Computed values

Compound	Space group	Case	Method	Calculated E_g [eV]
ordered WS0.5Se1.5	P2/m, monoclinic	-	PBE0@PBE	1.9
NaTl-type ZnLi	Fd-3m, cubic	(111) facet, 10.7 Å film	PBE	0.0
SnHfO4	Cmmm, orthorhombic	(100) facet, 13.5 Å film	HSE06@PBE	3.2
ZnCd2S2Se	P3m1, trigonal	-	AM05	1.3